ordered ZrTaSi₀.₂₅Ge₀.₇₅ [Pm] by DFT-PBEsol → volume 17.9 Å³/atom
W3RuN4 [Fmm2] by SevenNet-l3i5 (machine-learned potential) (remark: without LO-TO splitting) → top optical phonon 623 cm-1
TaNiCo4 [F-43m] by DFT-HSE06 (remark: doubtful: the run may have ended in a false, metastable or unconverged electronic or spin state) → energy of formation -0.03 eV/atom
ordered Ge₀.₄Si₀.₆ [Imma], -2% equibiaxial strain in (010) by Tersoff (force field) → energy relative to the unstrained cell 10.53 meV/atom, mean in-plane stress, positive in tension -4.125 GPa
Ti₃Mo [Cmcm] by PET-MAD-S 1.6 (machine-learned potential) (remark: doubtful: it relaxed to a cell whose proportions differ from the given one's by over 8%) → bulk modulus 125 GPa
YNi₂Ga [P6₃/mmc] by DFT-HSE06 (remark: doubtful: it includes the strain energy of another functional's geometry) → energy of formation -0.61 eV/atom
Pt₃ZnPbSb [P1] by DFT-r2SCAN → energy of formation -0.40 eV/atom
ZnCo₂Cr₂O₈ [P2₁] by PBE+U → lattice constant a 6.106 Å, lattice constant b 8.287 Å, lattice constant c 6.524 Å, β of the conventional cell 117.5 °
RuAgF6 [P-31c] by DFT-HSE06 → energy of formation -1.76 eV/atom
OsS2Cl12 [C2/m] by r²SCAN+rVV10 (remark: doubtful) → hole mass (harmonic mean over directions) 3.951 m_e
SrCa₄MgO₆ [C2/m] by DFT-r2SCAN → energy of formation -3.08 eV/atom
Ti₃VRu₂Si₄ [Amm2] by DFT-r2SCAN → longest distance from V to its first shell of neighbours 3.225 Å
chalcopyrite MgGeAs₂, at 0.5 GPa by DFT-HSE06 → calculated smallest direct gap 1.593 eV, hole mass (harmonic mean over directions) 0.207 m_e
Mg₂Zn₅O₇ [Imm2], ordered Imm2 structure with 43% unlike-atom pairs by DFT-PBEsol → volume 11.8 Å³/atom
CdPbHg₄Se₂Te₄ [C2] by evGW0@r²SCAN → calculated smallest direct gap 2.207 eV
C₆Cl₂N₂S₄ [P2₁/c] by HSEsol → calculated band gap 1.29 eV